crystal	space group	system	theory	remark	work function Φ [eV]
AuPdV	I4mm, tetragonal	(100)-oriented surface, 11.0 Å film	r2SCAN meta-GGA	-	4.48
Y3PTe2	-	slab model of the (10-10) surface, about 11 Å thick (on the ordered crystal's own axes), with S for the outermost Te	GGA-PBEsol	-	3.17
SnAu2	I4/mmm, tetragonal	(101)-oriented surface, 10.2 Å film	r2SCAN+SOC	doubtful	4.34
NiTi2	Cmcm, orthorhombic	(010)-oriented surface, 8.6 Å film	GGA-PBEsol	-	3.64
RhMg2Si	P63/mmc, hexagonal	(10-10)-oriented surface, 10.8 Å film	GGA-PBEsol	-	3.75
WPt2Ni	I4/mmm	(100) surface, 3.8 Å film	MGGAC	-	5.51
Nb2C	-	slab model of the (010) surface, about 8 Å thick, with Ti for the outermost Nb	GGA-PBEsol	-	3.37
Ba2O	P4/nmm	(100) surface, 5.1 Å film	HSE06 hybrid DFT	-	2.15
BiInO2	R-3m, rhombohedral	(11-20)-oriented surface, 8.4 Å film	r2SCAN meta-GGA	-	3.87
ScB4	P4/mbm, tetragonal	(100)-oriented surface, 6.9 Å film	GGA-PBEsol	-	4.36
VTeSe4	P-1, triclinic	two-dimensional (2D) nanosheet, 2 layers	TM	-	4.99
GaAu2Sr	P63/mmc, hexagonal	(11-20)-oriented surface, 11.3 Å film	MS-PBEl	-	3.47
Pd8Mg	I4/mmm, tetragonal	(110)-oriented surface, 11.7 Å film	r2SCAN meta-GGA	-	4.98
Al2Ga2YLa	P-3m1, trigonal	(11-20)-oriented surface, 4.3 Å film	GGA-PBEsol	-	3.57
AlCu2Hf	P63/mmc, hexagonal	(10-10)-oriented surface, 7.2 Å film	HSE03	-	3.93
Al2Ti2Hf	-	slab model of the (100) surface, about 7 Å thick (on the ordered crystal's own axes)	MS1	-	3.90
Sc4NiCu2Ga	R-3m	(11-20) surface, 4.5 Å film	HSE06 hybrid DFT	-	3.51
In5NiCo4	P4/mmm, tetragonal	(110)-oriented surface, 6.5 Å film	r2SCAN meta-GGA	doubtful	4.24
InFe2Nb	Fm-3m, cubic	(110)-oriented surface, 8.6 Å film	DFT-LDA	-	4.74
Heusler AlAu2Sc	-	(110)-oriented surface, 9.2 Å film	GGA-PBEsol	-	4.12
CrZr2N3	Immm, orthorhombic	(010)-oriented surface, 9.0 Å film	HISS	-	2.13
In3Cu	P21/m, monoclinic	(110)-oriented surface, 7.1 Å film	GGA-PBEsol	-	3.99
CuNiCo4	P3m1, trigonal	(11-20)-oriented surface, 6.1 Å film	SOGGA	-	4.48
Sn3Te	P4/mmm, tetragonal	(110)-oriented surface, 6.1 Å film	DFT-LDA	doubtful	4.74